Simulation summary

When diffusion of interstitial P in IrO2 (iridium dioxide) (space group P4_2/mnm) (at the highest-energy transition state for diffusion along [001], P coordinated by 4 O and 4 Ir) is calculated with r2SCAN, the P vibrational energy ħω (lowest of three modes, frozen host lattice) is 26 meV, the P LVM energy (middle of 3 modes, fixed host) is 26 meV and the highest of the three localised-mode energies of phosphorus (frozen host) is 26 meV. We ran r2SCAN on P at an interstitial site (P_{i}) in Ti (titanium) (space group P6_3/mmc) (energetically preferred site, P with 6 neighboring Ti) and found that its P vibrational energy ħω (lowest of three modes, frozen host lattice) is 47 meV, its P LVM energy (middle of 3 modes, fixed host) is 47 meV and its highest of the three localised-mode energies of phosphorus (frozen host) is 52 meV. We ran r2SCAN on P at an interstitial site (P_{i}) in VSi2 (vanadium disilicide) (space group P6_222) (energetically preferred site, P with 4 Si and 4 V neighbors) and found that its P vibrational energy ħω (lowest of three modes, frozen host lattice) is 50 meV, its P LVM energy (middle of 3 modes, fixed host) is 54 meV and its highest of the three localised-mode energies of phosphorus (frozen host) is 56 meV. We ran r2SCAN on P at an interstitial site (P_{i}) in RuO2 (ruthenium oxide) (space group P4_2/mnm) (most stable site, P next to 3 O, host Ru displaced off the lattice sites) (remark: run without spin, though r2SCAN would give the crystal moments) and found that its P vibrational energy ħω (lowest of three modes, frozen host lattice) is 70 meV, its P LVM energy (middle of 3 modes, fixed host) is 81 meV and its highest of the three localised-mode energies of phosphorus (frozen host) is 84 meV.